First-principles data

At the r²SCAN level, cubic Al1 Co4 Fe3 in Im-3m shows a density of 7.81 g cm⁻³, an energy above the lowest-energy combination of other phases of 14 meV atom⁻¹, a cohesion energy of 4.86 eV atom⁻¹ and a DOS at EF of 0.20 per eV per atom.
According to r²SCAN, tetragonal Ag2 As1 Cu1 S4 in I-4 has a density of 4.77 g cm⁻³, an energy above the lowest-energy combination of other phases of 13 meV atom⁻¹ and a cohesion energy of 3.23 eV atom⁻¹.
At the r²SCAN level, Cu(BF4)F in C2/c shows a density of 3.29 g cm⁻³, an energy above the lowest-energy combination of other phases of -34 meV atom⁻¹ and a cohesion energy of 4.60 eV atom⁻¹.
According to optB86b-vdW, tetragonal La3 N6 Ta2 in I4/mmm has a density of 8.64 g cm⁻³, an energy above the lowest-energy combination of other phases of -131 meV atom⁻¹ and a DOS at EF of 0.20 per eV per atom.
According to r²SCAN+rVV10, orthorhombic Hg2 Te3 Zn1 in Imm2 has a density of 7.27 g cm⁻³, an energy above the lowest-energy combination of other phases of 6 meV atom⁻¹ and a cohesion energy of 2.06 eV atom⁻¹.
At the r²SCAN+rVV10 level, gittinsite (CaZrSi2O7) shows a density of 3.67 g cm⁻³, an energy above the lowest-energy combination of other phases of 14 meV atom⁻¹ and a cohesion energy of 6.83 eV atom⁻¹. Experiment gives CaZrSi2O7 (C2) a density of 3.62 g/cm³ (gittinsite, calculated from X-ray cell).
According to r²SCAN, monoclinic In2 Mg3 Se6 in C2/m has a density of 5.01 g cm⁻³, an energy above the lowest-energy combination of other phases of 84 meV atom⁻¹ and a cohesion energy of 3.33 eV atom⁻¹.
At the r²SCAN level, orthorhombic Co1 Mn6 Ru1 in Cmmm shows a density of 7.55 g cm⁻³, an energy above the lowest-energy combination of other phases of 23 meV atom⁻¹, a cohesion energy of 3.94 eV atom⁻¹ and a DOS at EF of 0.35 per eV per atom.
According to r²SCAN, Zr6RuO in R-3 has a density of 6.80 g cm⁻³, an energy above the lowest-energy combination of other phases of 258 meV atom⁻¹, a cohesion energy of 6.10 eV atom⁻¹ and a DOS at EF of 1.06 per eV per atom.
At the r²SCAN level, Mg2CdZn2Se5 in C2 shows a density of 4.51 g cm⁻³, an energy above the lowest-energy combination of other phases of 12 meV atom⁻¹ and a cohesion energy of 3.08 eV atom⁻¹.
According to r²SCAN+U+rVV10, triclinic Co3 Fe3 Li4 O16 Sb2 in P1 has a density of 5.08 g cm⁻³.
According to r²SCAN, monoclinic Al2 Si4 W3 in C2 has a density of 9.55 g cm⁻³, an energy above the lowest-energy combination of other phases of -1 meV atom⁻¹, a cohesion energy of 5.81 eV atom⁻¹ and a DOS at EF of 0.37 per eV per atom.
According to r²SCAN, monoclinic Au7 Pd2 in C2/m has a density of 17.39 g cm⁻³, an energy above the lowest-energy combination of other phases of -1 meV atom⁻¹, a cohesion energy of 3.66 eV atom⁻¹ and a DOS at EF of 0.29 per eV per atom.
At the r²SCAN level, monoclinic Ge2 Te3 in C2 shows a density of 4.87 g cm⁻³, an energy above the lowest-energy combination of other phases of 4 meV atom⁻¹ and a cohesion energy of 2.97 eV atom⁻¹.
At the r²SCAN level, rhombohedral Cu1 Ga1 Sr2 in R3m shows a density of 3.84 g cm⁻³, an energy above the lowest-energy combination of other phases of 17 meV atom⁻¹, a cohesion energy of 2.86 eV atom⁻¹ and a DOS at EF of 0.58 per eV per atom.
According to r²SCAN, rhombohedral In3 Mg2 Pd3 in R-3m has a density of 7.38 g cm⁻³, an energy above the lowest-energy combination of other phases of 24 meV atom⁻¹, a cohesion energy of 3.43 eV atom⁻¹ and a DOS at EF of 0.38 per eV per atom.
At the r²SCAN level, Bi2Ta3S6 in P63/mcm shows a density of 7.68 g cm⁻³, an energy above the lowest-energy combination of other phases of -38 meV atom⁻¹, a cohesion energy of 5.22 eV atom⁻¹ and a DOS at EF of 0.30 per eV per atom.
According to r²SCAN+U, ScV2O6 in Cm has a density of 3.35 g cm⁻³ and an energy above the lowest-energy combination of other phases of 56 meV atom⁻¹.
At the r²SCAN level, trigonal Au1 Ru2 Sc3 in P-3m1 shows a density of 8.64 g cm⁻³, an energy above the lowest-energy combination of other phases of 34 meV atom⁻¹, a cohesion energy of 5.40 eV atom⁻¹ and a DOS at EF of 0.27 per eV per atom.
According to r²SCAN, Pb2PtO6 in Pnnm has a density of 10.10 g cm⁻³, an energy above the lowest-energy combination of other phases of 36 meV atom⁻¹ and a cohesion energy of 4.01 eV atom⁻¹.
At the GGA-PBEsol level, HfAu in P4/nmm shows a density of 16.55 g cm⁻³, an energy above the lowest-energy combination of other phases of -19 meV atom⁻¹ and a DOS at EF of 0.51 per eV per atom.
According to r²SCAN, mercury indium sulfide thiospinel has a density of 5.66 g cm⁻³, an energy above the lowest-energy combination of other phases of -27 meV atom⁻¹ and a cohesion energy of 3.08 eV atom⁻¹. In the lab, HgIn2S4 (Fd-3m) shows a density of 5.79 g/cm³ (spinel, directly measured density).
At the r²SCAN level, rhombohedral Bi1 Lu1 O2 in R-3m shows a density of 9.86 g cm⁻³, an energy above the lowest-energy combination of other phases of 114 meV atom⁻¹, a cohesion energy of 5.64 eV atom⁻¹ and a DOS at EF of 0.11 per eV per atom.
According to optB86b-vdW, CdI2-type rhodium ditelluride has a density of 8.22 g cm⁻³, an energy above the lowest-energy combination of other phases of 27 meV atom⁻¹ and a DOS at EF of 0.56 per eV per atom. In experiments on RhTe2 (P-3m1), the density is 8.26 g/cm³ (X-ray density).
At the r²SCAN level, trigonal Bi2 Sn2 Te5 in P-3m1 shows a density of 6.88 g cm⁻³, an energy above the lowest-energy combination of other phases of 2 meV atom⁻¹ and a cohesion energy of 2.76 eV atom⁻¹.
According to r²SCAN, monoclinic Co3 Ni2 O8 in C2/m has a density of 5.85 g cm⁻³, an energy above the lowest-energy combination of other phases of 27 meV atom⁻¹, a cohesion energy of 4.71 eV atom⁻¹ and a DOS at EF of 0.19 per eV per atom.
According to r²SCAN, tetragonal NaErF4 (sodium erbium fluoride) in I4_1/amd has a density of 5.83 g cm⁻³ and an energy above the lowest-energy combination of other phases of 21 meV atom⁻¹.
At the r²SCAN level, rhombohedral Bi1 Lu1 S3 in R3c shows a density of 6.22 g cm⁻³ and a cohesion energy of 4.42 eV atom⁻¹.
At the r²SCAN level, stannite copper manganese tin sulfide shows a density of 4.38 g cm⁻³, an energy above the lowest-energy combination of other phases of 8 meV atom⁻¹ and a cohesion energy of 3.85 eV atom⁻¹. Measurements on Cu2MnSnS4 (I-42m) find a density of 4.32 g/cm³ (tetragonal, X-ray density).
At the r²SCAN level, rhombohedral S1 Sb4 Y5 in R-3m shows a density of 5.70 g cm⁻³, an energy above the lowest-energy combination of other phases of 27 meV atom⁻¹, a cohesion energy of 4.92 eV atom⁻¹ and a DOS at EF of 0.21 per eV per atom.
At the r²SCAN level, hexagonal Nb4 Ni3 in P6/mmm shows a density of 8.90 g cm⁻³, an energy above the lowest-energy combination of other phases of 23 meV atom⁻¹, a cohesion energy of 5.85 eV atom⁻¹ and a DOS at EF of 0.82 per eV per atom.
At the vdW-DF3-opt2 level, ZnRe2O8 in P-3m1 shows a density of 5.33 g cm⁻³ and an energy above the lowest-energy combination of other phases of -77 meV atom⁻¹. In experiments on ZnRe2O8 (phase not stated), the density is 5.46 g/cm³.